δ-Pd2Al3, Si_Pd center, 1/18 substitution by r2SCAN+SOC => average DOS within approximately ±0.4 eV of the Fermi level 0.202 states/eV per atom
Y6RhZn in C2/m by r²SCAN => average DOS within approximately ±0.4 eV of the Fermi level 1.164 states/eV per atom
Y-Rh-Pt compound YRhPt2 in #123, neutral V_Pt center, 32 atoms per supercell by HISS => average DOS within approximately ±0.4 eV of the Fermi level 0.613 states/eV per atom
tantalum tungsten molybdenum sulfide (TaW2MoS8) in #8, neutral Mo_W center (site 2 of 2), 24 atoms per supercell by mBEEF => average DOS within approximately ±0.4 eV of the Fermi level 0.247 states/eV per atom
Y-Ni-Zn compound Y3NiZn2 in #10 by r2SCAN+rVV10 => average DOS within approximately ±0.4 eV of the Fermi level 0.622 states/eV per atom
Nb-Ru-Fe-Pt compound NbRuFePt in #47, neutral Ru_Nb center, 32 atoms per supercell by r²SCAN => average DOS within approximately ±0.4 eV of the Fermi level 0.663 states/eV per atom, spin polarization ratio near the Fermi energy -24.58 %, net spin magnetization integrated over the cell 22.98 Bohr magnetons, largest on-site spin moment 3.018 Bohr magnetons
V-W compound V5W11 in #123 by r2SCAN+SOC => average DOS within approximately ±0.4 eV of the Fermi level 0.496 states/eV per atom
Lu-Ag compound LuAg5 in #12 by WC => average DOS within approximately ±0.4 eV of the Fermi level 0.405 states/eV per atom
Pd3AgCu2Au2In4 in #156 by GGA-PBEsol => average DOS within approximately ±0.4 eV of the Fermi level 0.319 states/eV per atom
Pd-Al compound PdAl2 in #225 by SOGGA (remark: doubtful) => average DOS within approximately ±0.4 eV of the Fermi level 0.343 states/eV per atom
zirconium nickel phosphide (ZrNi4P2) in #136 by GGA-PBEsol (remark: doubtful: the average over energy may be far from the value at the Fermi level itself, and can even change the other way) => average DOS within approximately ±0.4 eV of the Fermi level 0.697 states/eV per atom
vanadium selenide (V2Se3) in #12, neutral v_Se center (site 1 of 3), 30 atoms per supercell by r2SCAN+D3(BJ) (remark: doubtful) => average DOS within approximately ±0.4 eV of the Fermi level 0.311 states/eV per atom, spin polarization ratio near the Fermi energy 5.05 %, net spin magnetization integrated over the cell 2.007 Bohr magnetons, largest on-site spin moment 1.914 Bohr magnetons